Simulation summary

compound & symmetry & case & theory & shortest F-Zr interatomic distance [Å] & shortest F-N interatomic distance [Å] & shortest distance from F to any N site of the undistorted host lattice [Å] \\
\hline
cubic zirconium(III) nitride & Fm-3m, No. 225 & F in an interstitial position, most favorable position, F surrounded by 4 Zr and 4 N atoms & r²SCAN & 2.10 & 2.24 & 1.99 \\